[PBEsol+DMFT] TiVPd2Si4 in P4/mmm, #123: maximum dynamically screened moment of a d shell in the paramagnetic state = 0.368 μ_B, largest instantaneous d-electron local moment = 1.881 μ_B, mass enhancement factor = 1.196
[PBEsol+DMFT] Co2Fe3 in C2/m, #12, -1.2% biaxial strain in the (001) plane: maximum dynamically screened moment of a d shell in the paramagnetic state = 2.077 μ_B, largest instantaneous d-electron local moment = 2.502 μ_B
[PBEsol+DMFT] orthorhombic MoB, +3.6% biaxial strain in the (100) plane, other dimensions held: maximum dynamically screened moment of a d shell in the paramagnetic state = 0.064 μ_B, largest instantaneous d-electron local moment = 1.732 μ_B, mass enhancement factor = 1.098
[PBEsol+DMFT] Mn5S2Te3 in R3m, #160, on the lattice of Zn5S2Te3: maximum dynamically screened moment of a d shell in the paramagnetic state = 4.346 μ_B, largest instantaneous d-electron local moment = 4.402 μ_B
[PBEsol+DMFT] Rh2PtAl3 in P4/mmm, #123: maximum dynamically screened moment of a d shell in the paramagnetic state = 0.080 μ_B, largest instantaneous d-electron local moment = 1.113 μ_B, mass enhancement factor = 1.075
[PBEsol+DMFT] Mn2CoGa in F-43m, #216: maximum dynamically screened moment of a d shell in the paramagnetic state = 3.249 μ_B, largest instantaneous d-electron local moment = 3.481 μ_B
[PBEsol+DMFT] LaPd2Si in R-3m: maximum dynamically screened moment of a d shell in the paramagnetic state = 0.010 μ_B, largest instantaneous d-electron local moment = 0.740 μ_B, mass enhancement factor = 1.011
[PBEsol+DMFT] HfCrSi2C4 in P3m1, #156: maximum dynamically screened moment of a d shell in the paramagnetic state = 1.569 μ_B, largest instantaneous d-electron local moment = 2.321 μ_B
[PBEsol+DMFT] ZrNb2ReS8 in P3m1, -1.6% biaxial strain in the (0001) plane: maximum dynamically screened moment of a d shell in the paramagnetic state = 0.266 μ_B, largest instantaneous d-electron local moment = 1.695 μ_B, mass enhancement factor = 1.127
[PBEsol+DMFT] Ru4Al3Ge in P4/mmm, #123: maximum dynamically screened moment of a d shell in the paramagnetic state = 0.122 μ_B, largest instantaneous d-electron local moment = 1.422 μ_B, mass enhancement factor = 1.173
[PBEsol+DMFT] VWS3Se in P3m1, #156: maximum dynamically screened moment of a d shell in the paramagnetic state = 0.503 μ_B, largest instantaneous d-electron local moment = 1.834 μ_B, mass enhancement factor = 1.465
[PBEsol+DMFT] TiSiC2 in P-4m2, #115, +2% uniaxial strain along [001]: maximum dynamically screened moment of a d shell in the paramagnetic state = 0.000 μ_B, largest instantaneous d-electron local moment = 1.461 μ_B
[PBEsol+DMFT] Ta2CrRu in Fm-3m: maximum dynamically screened moment of a d shell in the paramagnetic state = 0.087 μ_B, largest instantaneous d-electron local moment = 1.791 μ_B, mass enhancement factor = 1.107
[PBEsol+DMFT] NbVCu8 in Cmmm, #65: maximum dynamically screened moment of a d shell in the paramagnetic state = 0.358 μ_B, largest instantaneous d-electron local moment = 1.949 μ_B, mass enhancement factor = 1.152
[PBEsol+DMFT] Mo2SnN in R3m, #160: maximum dynamically screened moment of a d shell in the paramagnetic state = 0.160 μ_B, largest instantaneous d-electron local moment = 1.783 μ_B, mass enhancement factor = 1.145
[PBEsol+DMFT] VPd2Au in P4/mmm, #123: maximum dynamically screened moment of a d shell in the paramagnetic state = 0.836 μ_B, largest instantaneous d-electron local moment = 2.126 μ_B, mass enhancement factor = 1.544